Simulation summary

Heusler AlHfNi2 [Fm-3m, #225], (001) top surface, current in that plane and perpendicular to [110], single crystal with fully diffuse surfaces | r2SCAN + a Boltzmann size-effect model (remark: not checked against measurements; its bulk resistivity comes from a calculation that missed its lab check) | electrical resistivity as a 5 nm thin film at 295 K: 43.2 micro-ohm cm | electrical resistivity as a 10 nm thin film at 295 K: 40.9 micro-ohm cm | electrical resistivity as a 20 nm thin film at 295 K: 39.7 micro-ohm cm
intermetallic LaPd [Cmcm, #63], averaged over orientations, single crystal with fully diffuse surfaces | r2SCAN + SOC + a Boltzmann size-effect model (remark: not checked against measurements; its bulk resistivity comes from a calculation that missed its lab check) | electrical resistivity as a 5 nm thin film at 295 K: 37.5 micro-ohm cm | electrical resistivity as a 10 nm thin film at 295 K: 30.7 micro-ohm cm | electrical resistivity as a 20 nm thin film at 295 K: 27.3 micro-ohm cm | electrical resistivity as a 50 nm thin film at 295 K: 25.4 micro-ohm cm
intermetallic CaPd5 [P6/mmm, #191], (10-10) top surface, current along [0001], single crystal with fully diffuse surfaces | r2SCAN + a Boltzmann size-effect model (remark: not checked against measurements; its bulk resistivity comes from a calculation that missed its lab check) | electrical resistivity as a 5 nm thin film at 295 K: 21.0 micro-ohm cm | electrical resistivity as a 10 nm thin film at 295 K: 18.7 micro-ohm cm | electrical resistivity as a 20 nm thin film at 295 K: 17.4 micro-ohm cm
AlB2-type TaB2 [P6/mmm], averaged over orientations, single crystal with fully diffuse surfaces | r2SCAN + a Boltzmann size-effect model (remark: not checked against measurements; its bulk resistivity comes from a calculation that missed its lab check) | electrical resistivity as a 5 nm thin film at 295 K: 17.3 micro-ohm cm | electrical resistivity as a 10 nm thin film at 295 K: 14.4 micro-ohm cm | electrical resistivity as a 20 nm thin film at 295 K: 12.8 micro-ohm cm | electrical resistivity as a 50 nm thin film at 295 K: 12.0 micro-ohm cm
hR6-CaSi2, (10-11) top surface, current along [-12-10], single crystal with fully diffuse surfaces | r2SCAN + a Boltzmann size-effect model (remark: not checked against measurements; its bulk resistivity comes from a calculation that missed its lab check) | electrical resistivity as a 5 nm thin film at 295 K: 66.4 micro-ohm cm | electrical resistivity as a 10 nm thin film at 295 K: 48.1 micro-ohm cm | electrical resistivity as a 20 nm thin film at 295 K: 37.7 micro-ohm cm
lutetium silicide (LuSi) [Cmcm, #63], (110) top surface, current along [001], single crystal with fully diffuse surfaces | r2SCAN + a Boltzmann size-effect model (remark: not checked against measurements; its bulk resistivity comes from a calculation that missed its lab check) | electrical resistivity as a 5 nm thin film at 295 K: 12.7 micro-ohm cm | electrical resistivity as a 10 nm thin film at 295 K: 10.9 micro-ohm cm | electrical resistivity as a 20 nm thin film at 295 K: 10.0 micro-ohm cm
HfCo2Si2 [I4/mmm], (101) top surface, current along [010], single crystal with fully diffuse surfaces | r2SCAN + a Boltzmann size-effect model (remark: not checked against measurements; its bulk resistivity comes from a calculation that missed its lab check) | electrical resistivity as a 5 nm thin film at 295 K: 34.5 micro-ohm cm | electrical resistivity as a 10 nm thin film at 295 K: 26.3 micro-ohm cm | electrical resistivity as a 20 nm thin film at 295 K: 21.8 micro-ohm cm
intermetallic CaZn2Al2 [I4/mmm, #139], averaged over orientations, single crystal with fully diffuse surfaces | PBEsol + a Boltzmann size-effect model (remark: not checked against measurements; its bulk resistivity comes from a calculation that missed its lab check) | electrical resistivity as a 5 nm thin film at 295 K: 19.1 micro-ohm cm | electrical resistivity as a 10 nm thin film at 295 K: 14.0 micro-ohm cm | electrical resistivity as a 20 nm thin film at 295 K: 11.1 micro-ohm cm | electrical resistivity as a 50 nm thin film at 295 K: 9.39 micro-ohm cm
Ni3Sn-type Rh3Mo, (10-11) top surface, current in that plane and perpendicular to [-12-10], single crystal with fully diffuse surfaces | r2SCAN + a Boltzmann size-effect model (remark: not checked against measurements; its bulk resistivity comes from a calculation that missed its lab check) | electrical resistivity as a 5 nm thin film at 295 K: 32.6 micro-ohm cm | electrical resistivity as a 10 nm thin film at 295 K: 26.0 micro-ohm cm | electrical resistivity as a 20 nm thin film at 295 K: 22.6 micro-ohm cm
CaCu2Si2 [I4/mmm], (111) top surface, current along [1-10], single crystal with fully diffuse surfaces | r2SCAN + a Boltzmann size-effect model (remark: not checked against measurements; its bulk resistivity comes from a calculation that missed its lab check) | electrical resistivity as a 5 nm thin film at 295 K: 21.6 micro-ohm cm | electrical resistivity as a 10 nm thin film at 295 K: 15.6 micro-ohm cm | electrical resistivity as a 20 nm thin film at 295 K: 12.4 micro-ohm cm
AlB2-type ScB2 [P6/mmm], (10-11) top surface, current in that plane and perpendicular to [-12-10], single crystal with fully diffuse surfaces | r2SCAN + a Boltzmann size-effect model (remark: not checked against measurements; its bulk resistivity comes from a calculation that missed its lab check) | electrical resistivity as a 5 nm thin film at 295 K: 19.3 micro-ohm cm | electrical resistivity as a 10 nm thin film at 295 K: 14.3 micro-ohm cm | electrical resistivity as a 20 nm thin film at 295 K: 11.5 micro-ohm cm
intermetallic ZrAu3 [Pmmn, #59], (010) top surface, current in that plane and perpendicular to [100], single crystal with fully diffuse surfaces, with the a axis shorter than b | r2SCAN + a Boltzmann size-effect model (remark: not checked against measurements; its bulk resistivity comes from a calculation that missed its lab check) | electrical resistivity as a 5 nm thin film at 295 K: 64.1 micro-ohm cm | electrical resistivity as a 10 nm thin film at 295 K: 52.9 micro-ohm cm | electrical resistivity as a 20 nm thin film at 295 K: 47.3 micro-ohm cm